Simulation summary

crystal  space group  method  formation energy from the elements [eV per atom]  observed
Ti₅S₂  C2/c  DFT-r2SCAN  -1.0  -
Sr₂GdMoO₆  P2₁/c  DFT-HSE06  -2.8  -
BaCuB₂O₅  C2  r2SCAN+U  -2.5  -
half-Heusler LiGaSi  -  DFT-r2SCAN  -0.2  -
BaSn2  P-3m1  DFT-r2SCAN  -0.7  -
La₃Co₂Ga₃  C2/m  DFT-r2SCAN  -0.5  -
Nb₃Al₃C  Fd-3m  DFT-r2SCAN  -0.5  -
NdCoZn₄  P-6m2  DFT-r2SCAN  -0.2  -
Bi₅Al₂O₁₂  C2/m  DFT-r2SCAN  -1.7  -
SrAg3F6  Cmmm  DFT-r2SCAN  -2.1  -
SrSi₇N₁₀  Pc  r2SCAN+rVV10  -1.4  -
Pr₂CoC  Cmcm  DFT-r2SCAN  0.1  -
BaCoTeO6  P312  DFT-HSE06  -1.5  -
Mg₈Pd  I4/mmm  DFT-r2SCAN  -0.1  -
KV3O7  Pmmn  r2SCAN+U  -2.4  -
Ti₃RhC₂  P6₃/mmc  DFT (LDA)  -0.9  -
Al2O3  Cc  DFT-r2SCAN  -3.1  Al2O3 (phase not stated): formation enthalpy -1674.7 kJ/mol (298 K)
reidite (zirconium silicate)  I4₁/a  DFT-r2SCAN  -3.4  ZrSiO4 (zircon, I41/amd): formation enthalpy -2033.4 kJ/mol
Nb₃MoRu  Cmcm  r2SCAN+rVV10  -0.2  -
La₂Os  Pnma  DFT-r2SCAN  -0.2  -
K2Cu5Te5  Cmcm  DFT-r2SCAN  -0.4  -
PrNiHg  P-62m  DFT-r2SCAN  -0.4  -
Mn₁₂Ge₄N₃  P4/m  DFT-r2SCAN  -0.3  -
Ca₄AsCl₅  C2/m  DFT-r2SCAN  -2.4  -
LiCuIn₂S₄  I-4  DFT-r2SCAN  -0.9  -
europium orthovanadate  I4₁/a  DFT-r2SCAN  -3.0  -
Fe₃GaSi₂  P2₁2₁2₁  DFT-r2SCAN  -0.2  -
calcium magnesium silicide  Pnma  r2SCAN+rVV10  -0.5  -
LaCCl  C2/m  r2SCAN+rVV10  -1.5  -
Sc₃TaN₄  P6₃/mmc  DFT-r2SCAN  -2.0  -
Ba₄Mo₃O₁₀  I4/mmm  DFT-r2SCAN  -2.7  -
TiV2  P-3m1  DFT-r2SCAN  0.0  -